Calculated properties

Within r2SCAN+rVV10, the reaction Zn-O + NH3 → Zn-NH2 + H-O of one molecule with one Zn-O bond in amorphous ZnSnO3 (at one 2.01 Å bond picked for a low transition state, with the attacked Zn bonded to 4 O, and the leaving O to 2 Sn and 1 Zn at angles of 98° and 132° to the bond, with the molecule beside it, before it reacts) (remark: a learned potential made the glass; other bonds change too) is found to have an internuclear distance r between the attacked zinc and the leaving oxygen of 3.50 Å, a distance of the molecule's nitrogen atom from the attacked zinc atom of 1.97 Å, a d(N_molecule–H_transferred) of 1.03 Å and a distance between the leaving-group oxygen and the transferring hydrogen of 1.82 Å.